At the HSE06 level, Si on C's site near the interface of SiO2 on the polar faces of 4H-SiC (6.4 Å into the 4H-SiC from interface 1, the Si face, (0001), of 4H-SiC against SiO2, at a site bonded to 4 Si) (remark: one site in one model; this method missed its lab check) shows a transition level above valence band of 4H-SiC (+1/0) of 0.31 eV, a transition level below conduction band of 4H-SiC (+1/0) of 2.83 eV, a transition level above valence band of amorphous SiO2 (+1/0) of 2.39 eV and a transition level below conduction band of amorphous SiO2 (+1/0) of 5.09 eV.